Simulation summary

Compound; Case; Theory; Remark; Result
Pca2_1 HfO2 (101) slab in vacuum (8 cation layers); polar c axis, in-plane lattice parameters relaxed, as-cut surface areas, clean surfaces, faces labeled by the as-cut polarization; r2SCAN+rVV10; "this method missed its lab check; the film left that phase as it relaxed, and what it became depends on the search"; "change from the bulk in the spacing between cation layers 1 and 2 (counted from the polarization's positive face) -1.5 %; change from the bulk in the spacing between cation layers 2 and 3 (counted from the polarization's positive face) 8.2 %; change from the bulk in the spacing between cation layers 3 and 4 (counted from the polarization's positive face) 9.7 %; change from the bulk in the spacing between cation layers 4 and 5 (counted from the polarization's positive face) 7.3 %; change from the bulk in the spacing between cation layers 5 and 6 (counted from the polarization's positive face) 9.7 %; change from the bulk in the spacing between cation layers 6 and 7 (counted from the polarization's positive face) 8.1 %"
a free-standing (111) film of 5 cation layers cut from polar orthorhombic (Pca21) ZrO2; polar axis c, with 1 × (OH⁻ added on the positive face and H⁺ added on the negative face) per 46 Å² cell; r2SCAN+rVV10; not checked against measurements; "change from the bulk in the spacing between cation layers 1 and 2 (counted from the polarization's positive face) 0.3 %; change from the bulk in the spacing between cation layers 2 and 3 (counted from the polarization's positive face) -0.3 %; change from the bulk in the spacing between cation layers 3 and 4 (counted from the polarization's positive face) 0.1 %; change from the bulk in the spacing between cation layers 4 and 5 (counted from the polarization's positive face) -0.4 %"
Pca2_1 Hf0.5Zr0.5O2 (011) slab in vacuum (8 cation layers); polar axis c, Hf and Zr in alternate planes, with 1 × (O replaced by NH) on each face per 37 Å² cell, faces named by its polarization as cut; r2SCAN+rVV10; "not checked against measurements; the film left that phase as it relaxed, and what it became depends on the search"; "change from the bulk in the spacing between cation layers 1 and 2 (counted from the polarization's positive face) -34.2 %; change from the bulk in the spacing between cation layers 2 and 3 (counted from the polarization's positive face) 38.3 %; change from the bulk in the spacing between cation layers 3 and 4 (counted from the polarization's positive face) -27.9 %; change from the bulk in the spacing between cation layers 4 and 5 (counted from the polarization's positive face) 33.7 %; change from the bulk in the spacing between cation layers 5 and 6 (counted from the polarization's positive face) -27.8 %; change from the bulk in the spacing between cation layers 6 and 7 (counted from the polarization's positive face) 38.1 %"